Simulation summary

PBEsol on HSE06 geometries run on diamond cubic silicon (space group Fd-3m), Mn in an interstitial position, charge 0, spin 3/2, about C3v symmetry finished: net spin on all the Mn atoms = 2.73 electrons, net spin on all the Si atoms = 0.27 electrons
r2SCAN on HSE06 geometries run on wurtzite ZnO (space group P63mc), Mn on Zn's site, charge +2, spin 3/2, about Cs symmetry finished: net spin on all the Mn atoms = 2.75 electrons, net spin on all the O atoms = 0.20 electrons, net spin on all the Zn atoms = 0.05 electrons
r2SCAN on HSE06 geometries run on β-silicon nitride, Si-site Mn, charge 0, spin 3/2, about Cs symmetry finished: net spin on all the Mn atoms = 2.66 electrons, net spin on all the N atoms = 0.24 electrons, net spin on all the Si atoms = 0.10 electrons